amorphous InGaZnO4 of low density (5.53 g/cm³), O atom (of a hydroxyl; neighbours Zn at 1.98 Å (which has 4 O), In at 2.15 Å (5 O), In at 2.49 Å (6 O); H at 1.020 Å; 1.02 Å from the defect) at interstitial H (charge +1; as a hydroxyl; nearest metals Zn at 2.3 Å, Ga at 2.5 Å, In at 2.6 Å, Zn at 2.8 Å and In at 2.9 Å); LAK on r2SCAN geometries (remark: such values missed their lab check; a learned potential made the glass); ¹⁷O quadrupolar coupling constant C_Q: -3.49 MHz; EFG tensor asymmetry: 0.67